Simulation summary

crystal & symmetry & functional & result \\
\hline
Se3V2 & C2/c & r2SCAN & net magnetization 0.46 T; P(EF) 100 % \\
Cr2PPt8 & P4/mmm & r2SCAN & net magnetization 0.43 T; P(EF) 53 % \\
Si4U2W3 & P21/c & r2SCAN & net magnetization 0.34 T; P(EF) 28 % \\
AuO4PdRb2 & Amm2 & r2SCAN & net magnetization 0.068 T \\